DFT results

Compound & Symmetry & Case & Theory & Remark & Result \\
\hline
epsilon-InSe & - & ultrathin sheet, thickness of 2 layers & PET-OMat-S+D3(BJ) (machine-learned potential) & - & cleavage energy E$_{cl}$ 0.32 J/m2 \\
InGaS$_{2}$ & P3m1 & ultrathin sheet, thickness of 3 layers & r2SCAN+D3(BJ) & doubtful & ionisation energy 5.96 eV \\